First-principles data

Rh(C2H4)F5 on the (111) surface of rhodium / rev-vdW-DF2 (remark: some starts fell apart, so it may be short-lived) / smallest bond length between F of the adsorbate and Rh of the surface: 2.04 Å / maximum Rh-C bond length within the adsorbate: 2.15 Å / adsorbate C–C bond length: 1.39 Å / maximum Rh-F bond length within the adsorbate: 2.07 Å